cubic Cu (copper) (Fm-3m), (111) cleavage with Ca replacing Cu atoms at the fracture plane, 4.52 Ca per nm² or 1 per 4 primitive cells of the plane, neutral cell, cut between atomic planes 2.06 Å apart by r2SCAN+rVV10 on r2SCAN geometries (remark: the same calculation in r2SCAN missed its lab check) => change in relaxed work of separation per Ca atom (bulk-to-surface segregation energy, negative if embrittling) -2.84 eV, relative change in relaxed W_sep vs. the pure crystal -55.2 %
(010)-oriented YF3 surface, reaction Y* + pyridine(g) → Y(py)* (py = pyridine) at a top Y atom (originally bonded to 8 F), 1.66 nm² cell by ωB97M-V//r2SCAN+rVV10 (remark: not checked against measurements) => energy of reaction for ligand uptake -1.15 eV
zincblende boron monophosphide, point defect Mo_i by r2SCAN meta-GGA (remark: the spin is unsure; a lower state may be missing) => number of unpaired electrons per defect of charge +2 0.0, number of unpaired electrons per defect of charge +1 1, number of unpaired electrons per defect of charge 0 0.0, Mo local moment for q = +1 (PAW sphere) 0.34 μB
near-interface V_O, SiO2 on Si-strained Si0.75Ge0.25(110), 4.7 Å into the amorphous SiO2 from interface 2, at a site bonded to 2 Si by HSE06 hybrid DFT (remark: one site in one model; one charge is only metastable; this method missed its lab check) => energy of the +2/0 transition level relative to the valence-band edge of Si0.75Ge0.25 -1.25 eV, EC − Et (+2/0, Si0.75Ge0.25) 2.14 eV, defect level (+2/0) above EV of a-SiO2 2.61 eV, Ec − E(+2/0), amorphous SiO2 4.86 eV, energy of the +1/0 transition level relative to the valence-band edge of Si0.75Ge0.25 -2.83 eV, EC − Et (+1/0, Si0.75Ge0.25) 3.72 eV